Calculated properties

Formula; Space group; Functional; EFG tensor eigenvalue Vzz for Zn [×10²¹ V/m²]; η of the EFG at Zn; Absolute value of eQV_zz/h at the zinc nucleus [MHz]; Highest ν_NQR(Zn) [MHz]
orthorhombic ZnAg3Ba4; Pmm2, #25; r2SCAN; 2.93; 0.91; 8.66; 2.32